Simulation summary

Within r²SCAN+rVV10, a short-circuited capacitor of tetragonal P4mm PbTiO₃(001) with Co-terminated CoAl(001) electrodes (17-cation-layer film, TiO₂ termination, CsCl-structured CoAl strained to the film lattice, abrupt monodomain model, polarization pointing from the first layer to the last) (remark: not checked against measurements) is found to have a local cation–anion polar displacement normal to the interface at cation plane 1 of 0.28 angstrom, a local cation–anion polar displacement normal to the interface at cation plane 2 of 0.33 angstrom, a local cation–anion polar displacement normal to the interface at cation plane 3 of 0.28 angstrom, a local cation–anion polar displacement normal to the interface at cation plane 4 of 0.35 angstrom, a local cation–anion polar displacement normal to the interface at cation plane 5 of 0.27 angstrom and a local cation–anion polar displacement normal to the interface at cation plane 6 of 0.35 angstrom. Within r²SCAN+rVV10, a shorted capacitor of polar (Pca21) Hf0.5Zr0.5O2 (111) between Ru(0001) electrodes (6 cation planes thick, ordered alloy, hcp Ru strained to fit the film, abrupt single-domain model, polarization counted from cubic fluorite, polarized from bottom to top, with one O vacancy just under cation plane 2 from the bottom (by its place in the cubic fluorite), on a site that is fourfold in the bulk, one per 45 Å², neutral cell, planes counted from the interface that the polarization points away from) (remark: not checked against measurements) is found to have a local cation–anion polar displacement normal to the interface at cation plane 1 of -0.05 angstrom, a local cation–anion polar displacement normal to the interface at cation plane 2 of 0.21 angstrom, a local cation–anion polar displacement normal to the interface at cation plane 3 of 0.23 angstrom, a local cation–anion polar displacement normal to the interface at cation plane 4 of 0.23 angstrom, a local cation–anion polar displacement normal to the interface at cation plane 5 of 0.23 angstrom and a local cation–anion polar displacement normal to the interface at cation plane 6 of 0.29 angstrom. Within r²SCAN+rVV10, a wurtzite-phase Al₀.₆₇Sc₀.₃₃N(0001) layer between two aluminum (111) contacts held at the same potential (8 cation planes thick, ordered alloy with zigzag chains of the rarer cation, fcc Al strained to fit the film, abrupt single-domain model, with 1/3 N removed and 1/3 O added for each outermost cation at its top interface, polarized toward the top interface, planes counted from the interface that the polarization points away from) (remark: not checked against measurements; an electrode reconstructed) is found to have a local cation–anion polar displacement normal to the interface at cation plane 1 of 0.47 angstrom, a local cation–anion polar displacement normal to the interface at cation plane 2 of 0.49 angstrom, a local cation–anion polar displacement normal to the interface at cation plane 3 of 0.49 angstrom, a local cation–anion polar displacement normal to the interface at cation plane 4 of 0.49 angstrom, a local cation–anion polar displacement normal to the interface at cation plane 5 of 0.49 angstrom and a local cation–anion polar displacement normal to the interface at cation plane 6 of 0.49 angstrom.